Within HSE06, orthorhombic V2CdO6 (space group Amm2) (cell parameters taken from ZnV2O6) is found to have a calculated E_g of 3.4 eV.